Simulation summary

Cu2ZnSiTe2Se2 (C2) by r2SCAN -> strength of the strongest infrared line 291 km/mol per formula unit, strength per volume of all the infrared lines 6.90 km/mol per Å³, share of the strongest infrared line in the strength of all 22 %, highest vibration at Γ, without the longitudinal shift 378 cm⁻¹
Fe₈Co₂Si(6 0 1) (C2/m, #12) by r2SCAN -> work function 4.81 eV
Y₃Cu₂ (P4/mbm, #127), spin-orbit: if heavy by isotropic Eliashberg theory in r²SCAN -> superconducting temperature by isotropic Eliashberg theory in r2SCAN, with any correction for spin-orbit coupling 1.0 K
Y₄MnS₇ (Cm, #8) by HSE06 -> theoretical band gap 1.82 eV
CuZn₂GaTe₄ (I-42m, #121), temperature: 300 by Boltzmann equation in the hybrid HSE06 -> mean lattice thermal conductivity at 300 K by the Boltzmann equation in HSE06 10.62 W/(m K), lattice thermal conductivity in its worst direction at 300 K by the Boltzmann equation in HSE06 10.44 W/(m K), ratio of the best direction's lattice thermal conductivity to the worst's at 300 K by the Boltzmann equation in HSE06 1.05, mean width of the phonons, as a share of their frequency, at 300 K by the Boltzmann equation in HSE06 1.10 %, share of the lattice thermal conductivity that is tunnelling between modes at 300 K by the Boltzmann equation in HSE06 1.00 %
Ba2HgO3 (R-3m) by HSE06 -> highest vibration at Γ, without the longitudinal shift, in HSE06 664 cm⁻¹, scattering efficiency of the strongest Raman line above 50 cm⁻¹ in HSE06 301.5 10⁻⁹ per cm and steradian, scattering efficiency of all the Raman lines above 50 cm⁻¹, longitudinal ones aside, in HSE06 598.5 10⁻⁹ per cm and steradian, share of the strongest Raman line in the spectrum's area, in HSE06 50 %
Ta6O (C2/m) by r2SCAN -> ratio of the second-greatest to the greatest of the three principal plasma energies 0.86, share of sunlight that a flat surface absorbs 42 %, transmittance of daylight through a film 200 nm thick 0.00 %, plasmonic quality −ε1/ε2 at 555 nm 0.00, reflectance at 555 nm 55 %, contrast of the reflectance between polarisations at 555 nm 4 points
Fe₄Ge (I4/m, #87) by r2SCAN -> formation energy -0.03 eV per atom